DFT results

In₂N₅Sc₂Y (space group R3m), R3m order with 12% unlike pairs / PW91 (remark: doubtful: it includes the strain energy of another functional's geometry) / energy relative to the R-3m ordering with 0% unlike pairs 4.292 meV/atom